Calculated properties

CuNa2CsO2 (space group No. 139)
functional: SevenNet-l3i5 (machine-learned potential)
Hill-averaged shear modulus GH: 8.68 GPa
VRH Young's modulus: 23.91 GPa
single-crystal elastic constant C11: 51.90 GPa
single-crystal elastic constant C12: 23.93 GPa
single-crystal elastic constant C13: 23.17 GPa
single-crystal elastic constant C33: 48.72 GPa

ZnMgS2 (space group No. 156), +2.4% biaxial strain in the (0001) plane
functional: r2SCAN meta-GGA
theoretical lowest direct band-gap energy E_dir: 2.783 eV